Computed values

- ScAl in Pm-3m, no. 221, one added atom of scandium, kick-out configuration on an Al site: r²SCAN (remark: may depend on the cell's size; it's magnetic in only some functionals) ΔV_rel, 216-site supercell 42.8 Å^3, distance from the point-defect atom to the closest aluminum atom 2.87 Å, local magnetic moment of the Sc defect atom, positive when parallel to the cell's total moment 0.54 μ_B
- 4H-silicon carbide in P6_3mc, no. 186, Ga_Si-F_C associate, lowest formation energy configuration for each q: HSE (remark: not checked against measurements) relaxation volume ΔV_rel of the 0 charge state 8.3 Å^3, formation energy sensitivity to equibiaxial tensile strain in the (001) plane for the defect with charge 0, ∂E_form/∂ε -64 meV/%, dE_f/dε for uniaxial stress ∥ [100] (ε > 0 in tension, q = 0, min. over orientations) -66 meV/%, maximum ∂E_form/∂ε over orientations, uniaxial tension along [100] with lateral relaxation, charge state 0 57 meV/%
- boron nitride in F-43m, no. 216, C_N-C_N associate, lowest formation energy configuration for each q: DD-r2SCAN (remark: not checked against measurements) relaxation volume for q = +1, E_F at the VBM 4.8 Å^3, defect relaxation volume in charge state +1 at E_F = E_CBM 5.4 Å^3, (dE_f/dε_∥)_min over orientations, (001) biaxial strain, tension positive, q = +1, E_F = E_VBM -236 meV/%, (dE_f/dε_∥)_max over orientations, (001) biaxial strain, tension positive, q = +1, E_F = E_VBM -110 meV/%, strain derivative of the defect formation energy for uniaxial stress along [110] (tensile strain positive), charge state +1, E_F at the VBM, minimum over defect orientations -129 meV/%, max ∂E_form/∂ε for [110] uniaxial stress, tension positive, maximum taken over orientations, charge state q = +1, ε_F = VBM 18 meV/%
- HfZrO4 in Pc, La on Hf's site next to Y on Zr's site, an ordered alloy, in its lowest form at each charge: HSE (remark: not checked against measurements) relaxation volume ΔV_rel of the 0 charge state 20.9 Å^3, formation energy sensitivity to equibiaxial tensile strain in the (001) plane for the defect with charge 0, ∂E_form/∂ε -305 meV/%, ∂E_form/∂ε for [100] uniaxial loading with free lateral relaxation, tensile strain positive, charge 0 -96 meV/%
- wurtzite AlN in P63mc, Mg on Al's site next to Zr on Al's site, in its lowest form at each charge: r²SCAN (remark: not checked against measurements) relaxation volume for q = -1, E_F at the VBM 14.2 Å^3, defect relaxation volume in charge state -1 at E_F = E_CBM 7.4 Å^3, linear strain dependence of the formation energy under in-plane biaxial tension on (001), defect charge -1, Fermi level pinned at the valence band edge -507 meV/%, strain derivative of the defect formation energy for uniaxial stress along [100] (tensile strain positive), charge state -1, E_F at the VBM, minimum over defect orientations -186 meV/%, max ∂E_form/∂ε for [100] uniaxial stress, tension positive, maximum taken over orientations, charge state q = -1, ε_F = VBM -170 meV/%
- rhombohedral lanthanum aluminate, H_i-Sr_La associate, lowest formation energy configuration for each q: HSEsol (remark: rough, as the host's stress is far from linear; depends on the cell's size; not checked against measurements) relaxation volume ΔV_rel of the 0 charge state 2.8 Å^3, formation energy sensitivity to equibiaxial tensile strain in the (001) plane for the defect with charge 0, ∂E_form/∂ε 107 meV/%, dE_f/dε for uniaxial stress ∥ [100] (ε > 0 in tension, q = 0, min. over orientations) 11 meV/%, maximum ∂E_form/∂ε over orientations, uniaxial tension along [100] with lateral relaxation, charge state 0 34 meV/%
- diamond cubic silicon in Fd-3m, no. 227, Se_Si-Ga_Si associate, lowest formation energy configuration for each q: DD-r2SCAN relaxation volume ΔV_rel of the 0 charge state 7.0 Å^3, formation energy sensitivity to equibiaxial tensile strain in the (001) plane for the defect with charge 0, ∂E_form/∂ε -55 meV/%, dE_f/dε for uniaxial stress ∥ [110] (ε > 0 in tension, q = 0, min. over orientations) -40 meV/%, maximum ∂E_form/∂ε over orientations, uniaxial tension along [110] with lateral relaxation, charge state 0 -12 meV/%
- wurtzite GaN in P63mc, S on N's site next to a vacancy of Ga, in its lowest form at each charge: HSE (remark: the spin is unsure; not checked against measurements) relaxation volume for q = +1, E_F at the VBM 10.6 Å^3, defect relaxation volume in charge state +1 at E_F = E_CBM 16.7 Å^3, linear strain dependence of the formation energy under in-plane biaxial tension on (001), defect charge +1, Fermi level pinned at the valence band edge -289 meV/%, dE^f/dε under [100] uniaxial tension, charge state +1, E_F = E_V -98 meV/%
- zinc blende gallium arsenide, H_i-V_Ga associate, lowest formation energy configuration for each q: HSE relaxation volume for q = -2, E_F at the VBM -7.8 Å^3, defect relaxation volume in charge state -2 at E_F = E_CBM -45.6 Å^3, linear strain dependence of the formation energy under in-plane biaxial tension on (001), defect charge -2, Fermi level pinned at the valence band edge 40 meV/%, strain derivative of the defect formation energy for uniaxial stress along [110] (tensile strain positive), charge state -2, E_F at the VBM, minimum over defect orientations 14 meV/%, max ∂E_form/∂ε for [110] uniaxial stress, tension positive, maximum taken over orientations, charge state q = -2, ε_F = VBM 26 meV/%
- zirconium disilicide in Cmcm, no. 63, S bound to the Zr vacancy, S with 2 Si and 5 Zr neighbors, host Si shifted off the regular lattice positions: r²SCAN (remark: rough, from a coarse k-mesh) relaxation volume ΔV_rel 2.2 Å^3
- magnesium oxide in Fm-3m, no. 225, Sn_i, at the energy minimum of the migration path: r²SCAN (remark: not checked against measurements) relaxation volume for q = +4, E_F at the VBM 37.4 Å^3, defect relaxation volume in charge state +4 at E_F = E_CBM 76.6 Å^3
- cubic scandium oxide, Zr_Sc-N_O associate, lowest formation energy configuration for each q: DD-r2SCAN (remark: not checked against measurements) relaxation volume for q = +1, E_F at the VBM 4.2 Å^3, defect relaxation volume in charge state +1 at E_F = E_CBM 5.6 Å^3